Calculated properties

rhombohedral cadmium mercury telluride (Cd3HgTe4) (R3m) by DFT (LDA) (remark: doubtful: it includes the strain energy of another functional's geometry) => E_f -0.2 eV/atom
Sn4PbS2Se3 (Imm2) by DFT (LDA) (remark: doubtful: it includes the strain energy of another functional's geometry) => E_f -0.5 eV/atom
trigonal In3BN2P2 (P3m1) by TM => E_f 0.1 eV/atom
orthorhombic Mg2CdS2Se (Cmc2_1) by DFT-PBEsol => E_f -1.1 eV/atom
tetragonal intermetallic MgTi2W (P4/mmm) by SevenNet-0 (machine-learned potential) (remark: doubtful: it relaxed to a cell whose proportions differ from the given one's by over 8%) => E_f -0.1 eV/atom
3R-Lu2CCl2 by rVV10 => calculated band gap 0.9 eV
monoclinic In2Ga2N3As (Pm) by r2SCAN+SOC => near-Fermi-level density of states (DOS, window half-width ≈ 0.4 eV) 0.100 states/eV per atom
rhombohedral Mg3CdTeS3 (R3m) by DFT (r2SCAN) => crystal density 3.300 g/cm³, average nearest-neighbor distance ⟨dNN⟩ 2.523 angstrom, a-axis lattice constant 8.369 angstrom, unit-cell edge length c 10.18 angstrom, mean interatomic distance between tellurium and its 4 nearest neighbouring atoms 2.722 angstrom, mean interatomic distance between sulfur and its 4 nearest neighbouring atoms 2.508 angstrom
monoclinic tungsten tantalum carbide (W2Ta2C3) (C2/m) by DFT-PBEsol => minimum optical phonon frequency ω_min at the Γ point (imaginary modes negative) 113.7 cm^-1
tetragonal intermetallic PdIn2 (I4/mcm), +1.6% (100) biaxial strain by DFT (r2SCAN) => V/N 21 Å3/atom
PtSnTe3S (P3m1), +1% uniaxial strain along [11-20] by r2SCAN+D3(BJ) => V/N 26 Å3/atom
MgHg2SSe2 (Cmc21) by DFT-PBEsol => V/N 27 Å3/atom
rhombohedral YNiNS (R-3m) by DFT (r2SCAN) => near-Fermi-level density of states (DOS, window half-width ≈ 0.2 eV) 0.523 states/eV per atom
tetragonal intermetallic RhCo4 (I4/m) by hybrid DFT (HSE06) => calculated band gap 0.0 eV
monoclinic Ba3In2As3P (C2) by DFT (r2SCAN) => crystal density 5.165 g/cm³, average nearest-neighbor distance ⟨dNN⟩ 2.830 angstrom, a-axis lattice constant 14.34 angstrom, lattice parameter b 11.12 angstrom, unit-cell edge length c 7.232 angstrom, lattice parameter β (conventional cell) 90.22 degrees
Ti2Ag (I4/mmm), -1.5% uniaxial strain along [001], other dimensions held by hybrid DFT (HSE06) => near-Fermi-level density of states (DOS, window half-width ≈ 0.2 eV) 0.360 states/eV per atom, average Fermi velocity 5.443 10⁵ m/s, E_strain 1.745 meV atom⁻¹, stress along the uniaxial loading direction (positive for tension) -2.124 GPa